DFT results

With harmonic transition-state theory on optB88-vdW//rev-vdW-DF2, we obtain for the reaction Ru(PhEt)(chd)* + O* → Ru(chd)* + cyclo[C(CH2CH3)CH(O)CHCHCHCH]* on Ru(10-15) (PhEt: ethylbenzene, chd: 1,3-cyclohexadiene) (remark: the same calculation in rev-vdW-DF2 missed its lab check on barriers; a bond is so stretched that an adsorbate may be little more than its pieces; the saddle is only one stage's, and another may be higher; the barrier may be far too high, as the path may not begin at the reactant's lowest pose; the path may not begin at the reactant's pose; DFT didn't follow the whole path) a log10 of the forward rate constant in site⁻¹ s⁻¹ at 200 °C and unit coverages of -13.9, a log10 of the forward rate constant in site⁻¹ s⁻¹ at 300 °C and unit coverages of -9.2 and a log10 of the forward rate constant in site⁻¹ s⁻¹ at 400 °C and unit coverages of -5.9.
Calculations on the reaction Rh(EtCp)(chd)* → Rh(cyclo[C(CHCH3)CHCHCHCH])(chd)* + H* on Rh(111) (chd: 1,3-cyclohexadiene) with harmonic transition-state theory on rev-vdW-DF2 (remark: this method missed its lab check on barriers) yield a log10 of the rate constant of the forward reaction in s⁻¹ at 200 °C of 10.4, a log10 of the rate constant of the forward reaction in s⁻¹ at 300 °C of 10.8, a log10 of the rate constant of the forward reaction in s⁻¹ at 400 °C of 11.2, a log₁₀(k_−1/s⁻¹), reverse step, per site with θ = 1 for each reacting adsorbate, T = 300 °C of -7.4 and a log10 of the reactive sticking coefficient at 300 °C of 0.0.
With harmonic transition-state theory on optB88-vdW//rev-vdW-DF2, we obtain for the reaction Al(CH3CH(CH2)CH3)(dmap)* → Al(CH3CH(CH2)CH3)* + dmap* on Al/Ni-terminated NiAl(110) (dmap: 1-dimethylamino-2-propoxide) (remark: the same calculation in rev-vdW-DF2 missed its lab check on barriers; the saddle has no imaginary mode on a rigid slab; a much lower path may exist; DFT didn't follow the whole path) a log10 of the rate constant of the forward reaction in s⁻¹ at 200 °C of -1.6, a log10 of the rate constant of the forward reaction in s⁻¹ at 300 °C of 1.0, a log10 of the rate constant of the forward reaction in s⁻¹ at 400 °C of 2.8 and a log₁₀(k_−1/s⁻¹), reverse step, per site with θ = 1 for each reacting adsorbate, T = 300 °C of 7.8.
Calculations on the fragmentation of adsorbed CH3NH into CH3 and NH adspecies on Al-terminated Al3Ti(110) with harmonic transition-state theory on optB88-vdW//rev-vdW-DF2 (remark: the same calculation in rev-vdW-DF2 missed its lab check on barriers) yield a log10 of the rate constant of the forward reaction in s⁻¹ at 200 °C of -3.5, a log10 of the rate constant of the forward reaction in s⁻¹ at 300 °C of -0.4, a log10 of the rate constant of the forward reaction in s⁻¹ at 400 °C of 1.7 and a log₁₀(k_−1/s⁻¹), reverse step, per site with θ = 1 for each reacting adsorbate, T = 300 °C of -7.0.